Simulation summary

compound	space group	theory	result
Cl1 Nd1 O3 Se1	Pnma, no. 62	r²SCAN	neodymium 5d occupation number per atom 1.2; Nd 5d-band center vs. VBM (occupied states) -2.90 eV; selenium 4p occupation number per atom 2.1; Se 4p-band center vs. VBM (occupied states) -4.72 eV; chlorine 3p occupation number per atom 5.5; Cl 3p-band center vs. VBM (occupied states) -1.50 eV
Pd2RhSn	I-4m2	r²SCAN	tin 5p occupation number per atom 2.5; centre of gravity of the occupied Sn 5p states with respect to the Fermi energy -4.13 eV
Ca2 O6 Pd1 Sn1	P2₁/c, no. 14	r²SCAN	oxygen 2p occupation number per atom 5.1; O 2p-band center vs. VBM (occupied states) -2.44 eV
Ag1 La1 Mg1 Pd1	R3m, no. 160	r²SCAN	silver 4d occupation number per atom 9.8; centre of gravity of the occupied Ag 4d states with respect to the Fermi energy -5.44 eV
YAm5N6	C2/m	r²SCAN	nitrogen 2p occupation number per atom 3.9; centre of gravity of the occupied N 2p states with respect to the Fermi energy -2.71 eV
Tl2HgSnSe4	I-42m	r²SCAN+rVV10	thallium 6s occupation number per atom 1.9; Tl 6s-band center vs. VBM (occupied states) -4.72 eV; thallium 6p occupation number per atom 1.0; mercury 5d occupation number per atom 10; Hg 5d-band center vs. VBM (occupied states) -6.82 eV; tin 5s occupation number per atom 1.3
Tl2GeI2Cl2	I4/mmm	r²SCAN+rVV10	iodine 5p occupation number per atom 5.2; I 5p-band center vs. VBM (occupied states) -2.30 eV; chlorine 3p occupation number per atom 5.4; Cl 3p-band center vs. VBM (occupied states) -3.98 eV
La2 O6 Rh1 Sc1	P2₁/c, no. 14	r²SCAN	lanthanum 5d occupation number per atom 1.1; La 5d-band center vs. VBM (occupied states) -3.87 eV; lanthanum 4f occupation number per atom 0.2; La 4f-band center vs. VBM (occupied states) -2.81 eV; scandium 3d occupation number per atom 1.2; Sc 3d-band center vs. VBM (occupied states) -3.90 eV
C2 Sb3 Sc6	I4/mmm, no. 139	r²SCAN	scandium 3d occupation number per atom 1.8; carbon 2p occupation number per atom 3.5; centre of gravity of the occupied C 2p states with respect to the Fermi energy -2.54 eV; antimony 5s occupation number per atom 1.6; centre of gravity of the occupied Sb 5s states with respect to the Fermi energy -9.94 eV; antimony 5p occupation number per atom 4.1
Tl2CeU3O12	R-3m	r²SCAN	thallium 6s occupation number per atom 1.9; Tl 6s-band center vs. VBM (occupied states) -2.89 eV; thallium 6p occupation number per atom 0.4; Tl 6p-band center vs. VBM (occupied states) -2.12 eV; cerium 5d occupation number per atom 1.3; Ce 5d-band center vs. VBM (occupied states) -2.71 eV
Ca1 S8 Y6	Fm3̄m, no. 225	r²SCAN	yttrium 4d occupation number per atom 2.1; sulfur 3p occupation number per atom 4.8; centre of gravity of the occupied S 3p states with respect to the Fermi energy -4.84 eV
La4 Ni1 Pt2	C2/m, no. 12	r²SCAN	platinum 5d occupation number per atom 8.8; centre of gravity of the occupied Pt 5d states with respect to the Fermi energy -3.81 eV